When a free-standing slab model of the anatase (I41/amd) TiO2 (101) surface containing 6 cation layers (Be-doped on Ti sites in a 2×1 cell, 1 Be and 1 O vacancy per 39 Å² cell, bare, dopants in the middle layers) is calculated with one-shot HSE06 on r2SCAN+rVV10 orbitals and geometries (remark: not checked against measurements), the solution energy (taking up wurtzite BeO and giving off rutile TiO2) is 2.233 eV per Be.